Simulation summary

We ran PBEsol0 on the neutral point defect Al_Ga (site 4 of 4) in Ga4Al4N7P [Pm] (32 atoms/cell) and found that its calculated largest energy gap near the Fermi level is 1.446 eV and its calculated HOMO-LUMO gap is 1.446 eV.
When the (100) surface of Be2Y2SiO7 [P-421m] (7.3 Å film) is calculated with DFT-r2SCAN, the calculated min. direct gap is 4.722 eV.
We ran DFT-r2SCAN on WIrRh3Ni3 [P-4m2] and found that its electronic DOS in a window of about ±0.4 eV centered on the Fermi energy is 1.026 states/eV per atom, its spin polarization near the Fermi level is -23.10 % and its largest single-site spin moment (m_max) is 0.733 μ_B.
We ran DFT-r2SCAN on the point defect N_P (site 1 of 2) in B7P2As3Sb2 [R3m] (on 1 of 6 sublattice sites) and found that its lattice parameter a is 3.411 Å, its cell length c is 58.51 Å, its average nearest-neighbor distance at the 4-coordinate dopant site is 1.766 Å and its change in cell volume per atom is -2.065 %.